Calculated properties

According to PET-OMat-S (machine-learned potential), Sr$_2$FeCoO$_6$ (P4/mmm, tetragonal) has a mean atomic volume of 11.8 Å³ per atom.